Calculated properties

theta-CuAl2 in I4/mcm was studied in r2SCAN, where its α_V/3 at 100 K equals 7.9 ppm/K, its α_V/3 at 200 K equals 13.1 ppm/K, its α_V/3 at 300 K equals 14.7 ppm/K, its α_V/3 at 400 K equals 15.3 ppm/K, its α_V/3 at 500 K equals 15.6 ppm/K and its α_V/3 at 700 K equals 15.9 ppm/K. Measurements on it find a linear thermal expansion coefficient of 16.1 10⁻⁶/K.

Within r2SCAN, eta-manganese(II) nitride in I4/mmm is found to have an α_V/3 at 100 K of 3.5 ppm/K, an α_V/3 at 200 K of 8.0 ppm/K, an α_V/3 at 300 K of 10.0 ppm/K, an α_V/3 at 400 K of 10.9 ppm/K, an α_V/3 at 500 K of 11.4 ppm/K and an α_V/3 at 700 K of 11.7 ppm/K.

orthorhombic Ru3IrO8 in Immm was studied in r2SCAN, where its α_V/3 at 1000 K equals 6.6 ppm/K and its α_V/3 at 1300 K equals 6.7 ppm/K.

Within r2SCAN, tetragonal Cu4TiS4 in I-42m is found to have an α_V/3 at 100 K of 7.4 ppm/K, an α_V/3 at 200 K of 11.5 ppm/K, an α_V/3 at 300 K of 12.8 ppm/K, an α_V/3 at 400 K of 13.4 ppm/K, an α_V/3 at 500 K of 13.7 ppm/K and an α_V/3 at 700 K of 13.9 ppm/K.

Within r2SCAN, wurtz-stannite AgCd2GaS4 is found to have an α_V/3 at 1000 K of 7.7 ppm/K and an α_V/3 at 1300 K of 7.7 ppm/K.

Within r2SCAN, NiSi2 in Fm-3m is found to have an α_V/3 at 1000 K of 11.5 ppm/K and an α_V/3 at 1300 K of 11.6 ppm/K.

anti-CdI2-type Ti2O in P-3m1 was studied in r2SCAN, where its α_V/3 at 1000 K equals 9.5 ppm/K and its α_V/3 at 1300 K equals 9.7 ppm/K.

Within r²SCAN+rVV10, tetragonal GaAlSb2 in P-4m2 is found to have an α_V/3 at 1000 K of 6.1 ppm/K and an α_V/3 at 1300 K of 6.1 ppm/K.

cubic In8As7P in F-43m was studied in r²SCAN+rVV10, where its α_V/3 at 1000 K equals 5.7 ppm/K and its α_V/3 at 1300 K equals 5.7 ppm/K.

B1 magnesium selenide was studied in r2SCAN, where its α_V/3 at 1000 K equals 18.4 ppm/K.

Within r2SCAN, orthorhombic V3SiC in Cmcm is found to have an α_V/3 at 1000 K of 9.0 ppm/K.

wurtzite BeO in P63mc was studied in r2SCAN, where its α_V/3 at 1000 K equals 9.5 ppm/K and its α_V/3 at 1300 K equals 9.8 ppm/K.

hexagonal gallium(II) telluride in P6_3/mmc was studied in r²SCAN+rVV10, where its α_V/3 at 100 K equals 8.1 ppm/K, its α_V/3 at 200 K equals 10.0 ppm/K, its α_V/3 at 300 K equals 10.5 ppm/K, its α_V/3 at 400 K equals 10.7 ppm/K, its α_V/3 at 500 K equals 10.8 ppm/K and its α_V/3 at 700 K equals 10.8 ppm/K.

ZnSnSb2 in I-42d was studied in r²SCAN+rVV10, where its α_V/3 at 1000 K equals 7.3 ppm/K and its α_V/3 at 1300 K equals 7.3 ppm/K.

α-Y2TiO5 was studied in r2SCAN, where its α_V/3 at 1000 K equals 9.0 ppm/K and its α_V/3 at 1300 K equals 9.1 ppm/K.

orthorhombic YCoGe in Pnma was studied in r2SCAN, where its α_V/3 at 1000 K equals 12.8 ppm/K.

tetragonal Sc2Ni2Sn in P4/mbm was studied in r2SCAN, where its α_V/3 at 100 K equals 8.8 ppm/K, its α_V/3 at 200 K equals 12.1 ppm/K, its α_V/3 at 300 K equals 12.9 ppm/K, its α_V/3 at 400 K equals 13.2 ppm/K, its α_V/3 at 500 K equals 13.4 ppm/K and its α_V/3 at 700 K equals 13.5 ppm/K.

cristobalite-type BAsO4 in I-4 was studied in r2SCAN, where its α_V/3 at 100 K equals 1.3 ppm/K, its α_V/3 at 200 K equals 3.5 ppm/K, its α_V/3 at 300 K equals 5.2 ppm/K, its α_V/3 at 400 K equals 6.3 ppm/K, its α_V/3 at 500 K equals 7.0 ppm/K and its α_V/3 at 700 K equals 7.8 ppm/K.

Within r2SCAN, trigonal CaAl2Si2 in P-3m1 is found to have an α_V/3 at 100 K of 5.2 ppm/K, an α_V/3 at 200 K of 9.3 ppm/K, an α_V/3 at 300 K of 10.8 ppm/K, an α_V/3 at 400 K of 11.3 ppm/K, an α_V/3 at 500 K of 11.6 ppm/K and an α_V/3 at 700 K of 11.9 ppm/K.

orthorhombic Mn3Pd5 in Cmmm was studied in r2SCAN, where its α_V/3 at 100 K equals 9.3 ppm/K, its α_V/3 at 200 K equals 12.4 ppm/K, its α_V/3 at 300 K equals 13.1 ppm/K, its α_V/3 at 400 K equals 13.4 ppm/K, its α_V/3 at 500 K equals 13.5 ppm/K and its α_V/3 at 700 K equals 13.6 ppm/K.

delafossite CuGaO2 in R-3m was studied in r2SCAN, where its α_V/3 at 1000 K equals 8.9 ppm/K and its α_V/3 at 1300 K equals 9.1 ppm/K.

Within r2SCAN, orthorhombic Ba2CuF6 in Cmce is found to have an α_V/3 at 100 K of 19.2 ppm/K, an α_V/3 at 200 K of 24.0 ppm/K, an α_V/3 at 300 K of 26.0 ppm/K and an α_V/3 at 400 K of 26.0 ppm/K.

tetragonal magnesium indium oxide in P4_122 was studied in r2SCAN, where its α_V/3 at 1000 K equals 8.3 ppm/K and its α_V/3 at 1300 K equals 8.4 ppm/K.

Within r²SCAN+rVV10, tetragonal Cd2TeSe in P-4m2 is found to have an α_V/3 at 100 K of 1.3 ppm/K, an α_V/3 at 200 K of 3.4 ppm/K, an α_V/3 at 300 K of 3.9 ppm/K, an α_V/3 at 400 K of 4.1 ppm/K, an α_V/3 at 500 K of 4.2 ppm/K and an α_V/3 at 700 K of 4.3 ppm/K.

Within r2SCAN, orthorhombic zinc silicon nitride in Pna2_1 is found to have an α_V/3 at 1000 K of 6.5 ppm/K and an α_V/3 at 1300 K of 6.6 ppm/K.

Within r²SCAN+rVV10, In8SbAs7 in F-43m is found to have an α_V/3 at 1000 K of 5.6 ppm/K and an α_V/3 at 1300 K of 5.6 ppm/K.

B20 CoSi in P213 was studied in r2SCAN, where its α_V/3 at 1000 K equals 10.3 ppm/K and its α_V/3 at 1300 K equals 10.4 ppm/K.

hexagonal LaPt2B in P6_222 was studied in r2SCAN, where its α_V/3 at 1000 K equals 10.0 ppm/K and its α_V/3 at 1300 K equals 10.0 ppm/K.

Gd2ZrO5 in Cmcm was studied in r2SCAN, where its α_V/3 at 100 K equals 1.0 ppm/K, its α_V/3 at 200 K equals 3.1 ppm/K, its α_V/3 at 300 K equals 4.3 ppm/K, its α_V/3 at 400 K equals 4.9 ppm/K, its α_V/3 at 500 K equals 5.2 ppm/K and its α_V/3 at 700 K equals 5.5 ppm/K.

Within r2SCAN, rhombohedral Sr2Zr7O16 in R-3 is found to have an α_V/3 at 1000 K of 9.1 ppm/K and an α_V/3 at 1300 K of 9.2 ppm/K.

cubic Mn2Co21B6 in Fm-3m was studied in r2SCAN, where its α_V/3 at 100 K equals 6.4 ppm/K, its α_V/3 at 200 K equals 10.7 ppm/K, its α_V/3 at 300 K equals 12.3 ppm/K, its α_V/3 at 400 K equals 13.1 ppm/K, its α_V/3 at 500 K equals 13.4 ppm/K and its α_V/3 at 700 K equals 13.8 ppm/K.

Within r2SCAN, C49 zirconium disilicide is found to have an α_V/3 at 1000 K of 9.8 ppm/K and an α_V/3 at 1300 K of 9.9 ppm/K.